compound; symmetry; case; functional; work function [eV]
Cu2Ga2Al(01-12); P-3m1, trigonal; -; DFT-r2SCAN; 4.53
ScPd2Hg(110); Fm-3m, cubic; -; r2SCAN+rVV10; 4.21
YRh(010); Cmcm, orthorhombic; -; DFT-PBE; 3.33
LiLa2Ir3(0001); R-3m, rhombohedral; -; DFT-PBE; 2.32
ZrIr4AuAl2(112); P4/mmm, tetragonal; -; DFT-r2SCAN; 5.05
RbPd2P2(110); I4/mmm, tetragonal; -; DFT-r2SCAN; 2.78
Ac2Ru2Al; Cmce; (131) surface; DFT-r2SCAN; 2.94
Li2MgIr(110); F-43m, cubic; -; DFT-r2SCAN; 3.70
LiSc2Po2Te2; P-3m1; (0001) surface; r2SCAN+rVV10; 5.99
NaLiPtSn(110); F-43m, cubic; -; DFT-r2SCAN; 3.28
SrAu2(011); Imma, orthorhombic; -; DFT-PBE; 3.46
Hf2TcOs(111); Fm-3m, cubic; -; DFT-r2SCAN; 3.68